Calculated properties

At the r2SCAN level, Li2YSbSe4 (space group P2/m) shows an average bond length from Se to its 6 closest atoms of 2.855 Å.
At the r2SCAN level, Pb4Cd2SeS3Te2 (space group Cm) shows an average bond length from Se to its 6 closest atoms of 3.057 Å and an average bond length from S to its 6 closest atoms of 2.947 Å.
According to r2SCAN, Na2YScSe2S2 (space group No. 10) has an average bond length from Se to its 6 closest atoms of 2.843 Å and an average bond length from S to its 6 closest atoms of 2.848 Å.
According to PBEsol, Ag3In3TeSe5 (space group Cm) has an average bond length from Se to its 6 closest atoms of 2.805 Å and an average bond length from Te to its 6 closest atoms of 2.913 Å.
At the PBEsol level, CaSn2Se2S (space group Amm2) shows an average bond length from Se to its 6 closest atoms of 2.951 Å.
According to HSE06, SrCaPb2TeSe3 (space group No. 6) has an average bond length from Se to its 6 closest atoms of 3.110 Å.
At the HSE06 level, Na2YBiTe2Se2 (space group P2/m) shows an average bond length from Se to its 6 closest atoms of 3.104 Å and an average bond length from Te to its 6 closest atoms of 3.095 Å.
At the r2SCAN level, Ba2CaSnSeS3 (space group No. 6) shows an average bond length from Se to its 6 closest atoms of 3.123 Å and an average bond length from S to its 6 closest atoms of 3.073 Å.
At the r2SCAN level, La6P2SeS3 (space group No. 5) shows an average bond length from Se to its 6 closest atoms of 3.055 Å and an average bond length from S to its 6 closest atoms of 2.992 Å.
According to HSE06, Mg2Cd2Se3S (space group Imm2) has an average bond length from Se to its 6 closest atoms of 2.778 Å.
According to HSE06, ordered PbSe0.75Te0.25 (space group No. 12) has an average bond length from Se to its 6 closest atoms of 3.103 Å.
According to r2SCAN, ordered Zr2Se0.75S0.25 (space group No. 44) has an average bond length from Se to its 6 closest atoms of 2.759 Å.
At the HSE06 level, AcLaTl2Se3S (space group No. 6) shows an average bond length from Se to its 6 closest atoms of 3.215 Å and an average bond length from S to its 6 closest atoms of 3.232 Å.
According to PBEsol, MgPb4Se4S (space group No. 71) has an average bond length from Se to its 6 closest atoms of 2.999 Å.
According to r2SCAN, Sc6As3Te2Se (space group No. 12) has an average bond length from Se to its 6 closest atoms of 2.860 Å and an average bond length from Te to its 6 closest atoms of 2.959 Å.
According to r2SCAN, Mg2Cd2SeS3 (space group No. 25) has an average bond length from Se to its 6 closest atoms of 2.728 Å.